Computed values

Compound & System & Method & Remark & Harmonic free energy of adsorption at 10 Pa (200 °C) [eV] & Harmonic free energy of adsorption at 10 Pa (300 °C) [eV] & Harmonic free energy of adsorption at 10 Pa (400 °C) [eV] \\
\hline
Hacac adsorbed on Co/Si-terminated CoSi(100) & Hacac: acetylacetone (enol) & optB88-vdW//rev-vdW-DF2 & the same calculation in rev-vdW-DF2 missed its lab check on binding energies & -0.17 & 0.14 & 0.44 \\
Ir(acac)(CO)2 adsorbed on Ir(111) & acac: acetylacetonate & RPBE//rev-vdW-DF2 & the same calculation in rev-vdW-DF2 missed its lab check on binding energies & 0.47 & 0.77 & 1.06 \\
SiF(CH$_3$)$_3$(ads) on Ru(0001) & - & rev-vdW-DF2 & this method missed its lab check on binding energies & 0.69 & 0.92 & 1.14 \\
cyclo[C(CH$_2$CH$_3$)CH$_2$CH$_2$CHCHCH]* on Mo(321) & - & optB88-vdW//rev-vdW-DF2 & the same calculation in rev-vdW-DF2 missed its lab check on binding energies & -1.47 & -1.17 & -0.87 \\
C2H4 adsorbed on Si-terminated ZrSi2(021) (axes c < a < b) & - & optB88-vdW//rev-vdW-DF2 & the same calculation in rev-vdW-DF2 missed its lab check on binding energies & 0.06 & 0.32 & 0.58 \\
Al(iPr-amd)Cl2 adsorbed on Al-terminated θ-CuAl2(001) & iPr-amd: N,N'-diisopropylacetamidinate & r²SCAN+rVV10//rev-vdW-DF2 & the same calculation in rev-vdW-DF2 missed its lab check on binding energies & 0.25 & 0.62 & 0.98 \\
AlH$_2$Cl adsorbed on the Al/Rh termination of RhAl(110) & - & RPBE//rev-vdW-DF2 & the same calculation in rev-vdW-DF2 missed its lab check on binding energies & -1.41 & -1.17 & -0.94 \\
CH$_3$NCH$_2$/TiSi$_2$(021) adsorption system (C49 phase, Si outermost layer, axes ordered a < c < b) & - & rev-vdW-DF2 & this method missed its lab check on binding energies & -0.30 & -0.02 & 0.25 \\
CH$_3$NC(CH$_3$)NCH$_2$ on (010)-oriented ScSi with a mixed Sc/Si terminating layer (crystal axes chosen so that c < a < b) & - & optB88-vdW//rev-vdW-DF2 & the same calculation in rev-vdW-DF2 missed its lab check on binding energies; the program warned about an electronic state & -2.01 & -1.72 & -1.43 \\
SiH$_3$N(CH$_3$)$_2$ on Si-terminated Mo$_5$Si$_3$(110) & - & r²SCAN+rVV10//rev-vdW-DF2 & the same calculation in rev-vdW-DF2 missed its lab check on binding energies; some starts fell apart, so it may be short-lived & -0.34 & -0.07 & 0.20 \\
SiF$_3$I/RhSi(011) (MnP-type, Si-terminated, axes b < a < c) & - & r²SCAN+rVV10//rev-vdW-DF2 & the same calculation in rev-vdW-DF2 missed its lab check on binding energies & 0.71 & 0.95 & 1.18 \\
CO2 adsorbed on Al-terminated Al3Ta(110) & - & rev-vdW-DF2 & this method missed its lab check on binding energies & 0.20 & 0.45 & 0.69 \\